Simulation summary

According to r²SCAN, the (101) CrIr surface in P4/mmm (4.3 Å slab) (remark: doubtful: the cells may be in different spin or electronic states, so their differences needn't come from the stated change) has an E_vac − EF of 5.04 eV.

At the PBEsol level, the (010) Mg2Pd3Pt surface in Cmmm (12.1 Å slab) shows an E_vac − EF of 4.51 eV.

According to PBEsol, a thin film exposing the (11-20) face of LaNi2ScSi2 (≈8-Å-thick layer with the outermost La substituted by Lu, indices in the ordered crystal's lattice basis) has an E_vac − EF of 4.18 eV.

At the PBEsol level, a thin film exposing the (110) face of Ag3Pt2 (parent-cubic {210} orientation, thickness of about 9 Å, with replacement of the outermost silver by lithium) shows an E_vac − EF of 4.29 eV.

According to PBEsol, a thin film exposing the (10-10) face of NO2Zr8 (≈12-Å-thick layer with the outermost O substituted by S, indices in the ordered crystal's lattice basis) has an E_vac − EF of 3.34 eV.

At the HSE06 level, a thin film exposing the (001) face of CuNiTe (≈12-Å-thick layer with the outermost Cu substituted by Ag, indices in the ordered crystal's lattice basis) shows an E_vac − EF of 4.34 eV.

According to r²SCAN, the (101) Al2Co3W surface in P4/mmm (7.9 Å slab) has an E_vac − EF of 4.15 eV.

According to r²SCAN, the (100) BaInP surface in Pnma (15.2 Å slab) has an E_vac − EF of 3.52 eV.

According to SOGGA, the (100) Ca2Sr5 surface in C2/c (9.1 Å slab) has an E_vac − EF of 2.49 eV.

According to r²SCAN+rVV10, the (110) InPd2Zr3 surface in P4/mmm (8.9 Å slab) has an E_vac − EF of 3.92 eV.

According to r²SCAN, the (100) IrV5 surface in Cmmm (4.3 Å slab) has an E_vac − EF of 4.65 eV.

At the LDA level, a thin film exposing the (001) face of MoTa (slab thickness ca. 11 Å, Miller indices {110} referred to the underlying cubic lattice) shows an E_vac − EF of 4.94 eV.

According to HSE06, the (11-20) KTl surface in P6_3/mmc (10.7 Å slab) has an E_vac − EF of 2.50 eV.

According to r²SCAN+SOC, the (11-20) Mo4NbTa2Ti surface in R-3m (4.5 Å slab) has an E_vac − EF of 4.57 eV.

According to HSE06, the (100) Cu2FeInSe4 surface in I-42m (11.3 Å slab) (remark: doubtful: this k-mesh is coarse for a metal) has an E_vac − EF of 5.41 eV.

According to SG4, the (100) Ca2PSb2Sc2 surface in I4/mmm (12.1 Å slab) has an E_vac − EF of 3.23 eV.

At the HSE12s level, the (100) MoW3 surface in I4/mmm (8.9 Å slab) shows an E_vac − EF of 4.86 eV.

At the PBEsol level, a thin film exposing the (100) face of Co2PtRh (approximately 7 Å thick, with Ni on the outermost Co sites) shows an E_vac − EF of 5.14 eV.

At the HSE06 level, the (110) AgY4Zn surface in P4/mmm (10.0 Å slab) shows an E_vac − EF of 3.00 eV.

According to r²SCAN, the (10-11) P2SbSn4 surface in R-3m (7.0 Å slab) has an E_vac − EF of 4.65 eV.

At the r²SCAN+SOC level, the (100) AgBiIn surface in Immm (4.2 Å slab) shows an E_vac − EF of 4.50 eV.

At the r²SCAN level, a thin film exposing the (110) face of Bi2GaIn (≈13-Å-thick layer with the outermost Bi substituted by P, indices in the ordered crystal's lattice basis) shows an E_vac − EF of 4.32 eV.

At the r²SCAN level, the (001) CrB-type strontium monogermanide surface (14.5 Å slab) (remark: doubtful) shows an E_vac − EF of 2.86 eV.

At the HSE06 level, a thin film exposing the (11-20) face of HfNi2Ti (thickness t ≈ 8 Å (ordered-cell indices)) shows an E_vac − EF of 3.84 eV.